DFT (r2SCAN) run on InGaSe2Te2 [P1] finished: volume = 30 Å³ per atom
rev-vdW-DF2 run on Mg2Y3In [P-3m1, No. 164], (10-10)-oriented surface, 9.1 Å thick layer finished: work function = 3.5 eV
DFT (r2SCAN) run on HfAs [R3m, No. 160], neutral C in an interstitial position, supercell of 28 atoms, under hafnium-rich conditions finished: formation energy = 2.8 eV
DFT (PBEsol) run on BeGeN2, (110)-oriented film, ≈7-Å-thick layer with the outermost Be substituted by Ca, indices in the ordered crystal's lattice basis finished: theoretical band gap = 0.9 eV
DFT (PBEsol) run on Mg2YAg [F-43m, No. 216], (110)-oriented surface, 12.4 Å thick layer finished: surface energy = 1.0 J/m²
rev-vdW-DF2 run on WRu3Si2 [P4/mmm, No. 123] finished: density of states within about 0.4 eV of the Fermi level = 0.456 states/eV per atom
DFT (r2SCAN) run on BaCu2O2 [I4_1/amd, No. 141], Cu-site Ni, 1 out of 12 finished: substitution energy = 0.4 eV
HSE12 run on AsP3 [Pm, No. 6], ultrathin sheet, 3 monolayers finished: theoretical smallest direct gap = 1.654 eV
DFT (PBEsol) run on ZrFe4SiGe [Cmmm, No. 65] finished: density of states within about 0.4 eV of the Fermi level = 0.927 states/eV per atom, spin polarisation near the Fermi level = -0.73 %, shear modulus (Hill average) = 98.52 GPa, Young's modulus (Hill average) = 255.4 GPa, highest zone-centre vibration of the computed cell = 442.0 cm⁻¹, largest spin moment on one atom = 1.006 μB
rVV10 run on SbAt3 [R-3, No. 148], ultrathin sheet, layer count 1 finished: mean distance to the nearest neighbour = 3.164 Å, height between the outermost atoms = 3.756 Å, lattice constant a = 7.627 Å
DFT (r2SCAN) run on Au3Cu [I4/mmm, No. 139] (remark: doubtful) finished: density of states within about 0.2 eV of the Fermi level = 0.242 states/eV per atom
MS-B86bl run on HfZr2TaN4 [P3m1], neutral N vacancy (next to 3 Hf and 3 Zr), 32-atom cell, from the pure elements (remark: doubtful: it includes the strain energy of another functional's geometry) finished: formation energy = 3.1 eV
DFT (r2SCAN) run on FeCo4Ga3 [P4/mmm, No. 123], Fe-site Os, 1 out of 4 (remark: doubtful) finished: substitution energy = 1.1 eV
hybrid DFT (HSE06) run on Mg2Ni3As [P6_3/mmc, No. 194], (10-10)-oriented surface, 4.3 Å thick layer finished: density of states within about 0.2 eV of the Fermi level = 0.525 states/eV per atom
DFT (LDA) run on 1T-CrTe2 [P-3m1], sheet, 2 layers finished: density of states within about 0.2 eV of the Fermi level = 0.679 states/eV per atom, spin polarisation near the Fermi level = 54.63 %, largest spin moment on one atom = 2.446 μB
MS-B86bl run on Pd4Au2Ag [P1, No. 1], neutral vacant Au site (next to 3 Ag, 1 Au and 8 Pd), periodic cell with 28 atoms finished: density of states within about 0.4 eV of the Fermi level = 1.093 states/eV per atom
TM run on Ta2Co5NiAl4 [I4/mmm, No. 139] (remark: doubtful: it includes the strain energy of another functional's geometry) finished: formation energy = -0.5 eV per atom
PBEsol+DMFT run on Nb3Al2C [P4132], Cr substituting for Nb, 8.33% Cr finished: largest lasting moment of a d shell in the paramagnet = 1.311 μB, largest instantaneous moment of a d shell = 2.386 μB
MACE-MPA-0 (machine-learned potential) run on Cr4AuGaC2 [P-6m2, No. 187] finished: formation energy = -0.1 eV per atom
r2SCAN+D3(BJ) run on Ta2W3S5Se5 [Cm, No. 8], Se-site Te (site 1 of 5), 1 out of 15 finished: substitution energy = 0.9 eV
hybrid DFT (HSE06) run on ordered Rb0.5K0.5SrI3 [R3, No. 146], neutral vacant Sr site (site 2 of 2), periodic cell with 30 atoms finished: theoretical widest gap near the Fermi level = 3.631 eV, theoretical gap between filled and empty levels = 0.792 eV, net spin moment of the cell = 2 μB, largest spin moment on one atom = 0.525 μB
DFT (PBEsol) run on Pb5Sn2S7 [P-1, No. 2] finished: lowest optical phonon at the zone centre (negative if imaginary) = -49.65 cm⁻¹
DFT (PBEsol) run on Pd2BiO4 [P-1, No. 2], Bi-site Sn, 1 out of 4 finished: substitution energy = 0.1 eV
DFT (r2SCAN) run on MgHf2Ni4Al [P-3m1, No. 164], (10-10)-oriented surface, 3.6 Å thick layer finished: surface energy = 2.6 J/m²